## Ti$_{3}$Cu$_{4}$Ga$_{4}$ (Immm)
r²SCAN results
number of electrons in occupied 3d states per Ti atom: 2.9
occupied Ti 3d band center relative to the Fermi level: -1.69 eV
number of electrons in occupied 3d states per Cu atom: 9.7
occupied Cu 3d band center relative to the Fermi level: -3.45 eV
number of electrons in occupied 4s states per Ga atom: 1.2
occupied Ga 4s band center relative to the Fermi level: -7.10 eV

## MnGaGe (I4/mmm)
r²SCAN results
number of electrons in occupied 4s states per Ge atom: 1.4
occupied Ge 4s band center relative to the Fermi level: -8.98 eV
number of electrons in occupied 4p states per Ge atom: 2.9
occupied Ge 4p band center relative to the Fermi level: -3.77 eV

## Cu2Zn (Cmcm)
r²SCAN results
number of electrons in occupied 3d states per Cu atom: 9.8
occupied Cu 3d band center relative to the Fermi level: -3.25 eV
number of electrons in occupied 3d states per Zn atom: 10
occupied Zn 3d band center relative to the Fermi level: -7.75 eV

## C$_{10}$H$_{20}$N$_{2}$O$_{6}$ (P2$_{1}$/c)
r²SCAN+rVV10 results
number of electrons in occupied 2p states per N atom: 3.6
band center ε_2p − E$_{VBM}$ of occupied N states: -6.97 eV

## Rb$_{2}$La$_{2}$PuO$_{6}$ (C2/m)
r²SCAN+U results
number of electrons in occupied 4p states per Rb atom: 5.9
band center ε_4p − E$_{VBM}$ of occupied Rb states: -10.95 eV
number of electrons in occupied 5d states per La atom: 1.2
band center ε_5d − E$_{VBM}$ of occupied La states: -2.65 eV
number of electrons in occupied 4f states per La atom: 0.2
band center ε_4f − E$_{VBM}$ of occupied La states: -1.78 eV

## Cu$_{8}$Au$_{4}$In (Pmm2)
r²SCAN results
number of electrons in occupied 3d states per Cu atom: 9.8
occupied Cu 3d band center relative to the Fermi level: -2.65 eV
number of electrons in occupied 5d states per Au atom: 9.7
occupied Au 5d band center relative to the Fermi level: -5.04 eV
number of electrons in occupied 5s states per In atom: 1.2
occupied In 5s band center relative to the Fermi level: -6.02 eV

## TlInS$_{2}$ (R$\bar{3}$m)
r²SCAN results
number of electrons in occupied 6s states per Tl atom: 1.8
band center ε_6s − E$_{VBM}$ of occupied Tl states: -4.74 eV
number of electrons in occupied 6p states per Tl atom: 0.9
number of electrons in occupied 5s states per In atom: 0.9
band center ε_5s − E$_{VBM}$ of occupied In states: -6.15 eV
number of electrons in occupied 5p states per In atom: 1.5

## CsYMnSe3 (Cmcm)
r²SCAN+rVV10 results
number of electrons in occupied 5p states per Cs atom: 6.0
band center ε_5p − E$_{VBM}$ of occupied Cs states: -7.99 eV
number of electrons in occupied 4d states per Y atom: 1.8
number of electrons in occupied 3d states per Mn atom: 5.4
band center ε_3d − E$_{VBM}$ of occupied Mn states: -2.46 eV
number of electrons in occupied 4p states per Se atom: 4.9

## Sr$_{4}$NiSn$_{8}$ (Pmm2)
r²SCAN results
number of electrons in occupied 3d states per Ni atom: 9.0
occupied Ni 3d band center relative to the Fermi level: -1.97 eV
number of electrons in occupied 5s states per Sn atom: 1.6
occupied Sn 5s band center relative to the Fermi level: -7.08 eV
number of electrons in occupied 5p states per Sn atom: 3.0
occupied Sn 5p band center relative to the Fermi level: -2.42 eV

## TaOsSb (F$\bar{4}$3m)
r²SCAN results
number of electrons in occupied 5p states per Sb atom: 3.4
band center ε_5p − E$_{VBM}$ of occupied Sb states: -4.06 eV

## Tl$_{2}$CaCdF$_{6}$ (P4/mmm)
r²SCAN results
number of electrons in occupied 6s states per Tl atom: 1.9
band center ε_6s − E$_{VBM}$ of occupied Tl states: -2.11 eV
number of electrons in occupied 6p states per Tl atom: 0.4
band center ε_6p − E$_{VBM}$ of occupied Tl states: -2.32 eV
number of electrons in occupied 4d states per Cd atom: 9.9
band center ε_4d − E$_{VBM}$ of occupied Cd states: -5.09 eV

## La$_{2}$NiPt$_{3}$Si$_{4}$ (P$\bar{4}$m2)
r²SCAN results
number of electrons in occupied 5d states per Pt atom: 8.9
occupied Pt 5d band center relative to the Fermi level: -4.37 eV
number of electrons in occupied 3p states per Si atom: 2.9
occupied Si 3p band center relative to the Fermi level: -3.78 eV